formula  space group  system  method  hole mass (harmonic mean over directions) [m_e]  energy relative to the unstrained cell [meV/atom]  mean in-plane stress, positive in tension [GPa]
Ba3SrTa2O9  No. 164  (11-20) plane strained biaxially by -1%  AM05  1.642  1.707  -1.822